DFT results

CsK4GeO3(NH)(NH2) [P1], gap: HSE06, wavelength: 589, thickness: 500; r2SCAN with independent particles and HSE06's gap; spread of the onset of absorption between polarisations 0.93 eV; absorption coefficient at 589 nm 0.00 per μm; limiting solar efficiency of a film 500 nm thick 0.0 %; electronic permittivity by independent particles 2.85; Abbe number 33.0
SrCaCrTiO6 [Pc], gap: own, wavelength: 589, thickness: 500; r2SCAN+U with independent particles and r2SCAN+U's gap; spread of the onset of absorption between polarisations 0.20 eV; absorption coefficient at 589 nm 11.67 per μm; limiting solar efficiency of a film 500 nm thick 21.3 %; electronic permittivity by independent particles 6.97
Cs4Sb2IBrCl10 [P4/mmm], gap: HSE06, wavelength: 1064, thickness: 500; r2SCAN with independent particles and HSE06's gap; spread of the onset of absorption between polarisations 0.01 eV; absorption coefficient at 1064 nm 11.94 per μm; limiting solar efficiency of a film 500 nm thick 16.8 %; electronic permittivity by independent particles 4.32
LaTi15O24 [R-3], gap: own, wavelength: 589, thickness: 500; r2SCAN+U with independent particles and r2SCAN+U's gap; spread of the onset of absorption between polarisations 0.07 eV; absorption coefficient at 589 nm 14.80 per μm; limiting solar efficiency of a film 500 nm thick 27.8 %; electronic permittivity by independent particles 6.14
Sr2BiFeO6 [P21/c], gap: own, wavelength: 589, thickness: 500; r2SCAN+U with independent particles and r2SCAN+U's gap; spread of the onset of absorption between polarisations 0.24 eV; absorption coefficient at 589 nm 4.22 per μm; limiting solar efficiency of a film 500 nm thick 16.8 %; electronic permittivity by independent particles 5.84
CdGaAlS4 [I-4], gap: G0W0, wavelength: 589, thickness: 500; r2SCAN with independent particles and G0W0's gap; spread of the onset of absorption between polarisations 0.02 eV; absorption coefficient at 589 nm 0.00 per μm; limiting solar efficiency of a film 500 nm thick 0.0 %; electronic permittivity by independent particles 4.72; Abbe number 23.0
LiSi3BO8 [P1], gap: HSE06, wavelength: 589, thickness: 500; r2SCAN with independent particles and HSE06's gap; spread of the onset of absorption between polarisations 0.33 eV; absorption coefficient at 589 nm 0.00 per μm; limiting solar efficiency of a film 500 nm thick 0.0 %; electronic permittivity by independent particles 2.38; Abbe number 91.9
Cs5GeO3(NH)(NH2) [C2/m], gap: HSE06, wavelength: 589, thickness: 500; r2SCAN with independent particles and HSE06's gap; spread of the onset of absorption between polarisations 0.57 eV; absorption coefficient at 589 nm 0.00 per μm; limiting solar efficiency of a film 500 nm thick 0.7 %; electronic permittivity by independent particles 3.06; Abbe number 27.5